MgAgZn2Se4 [I-42m]
functional: r2SCAN
formation energy from the elements: -0.72 eV per atom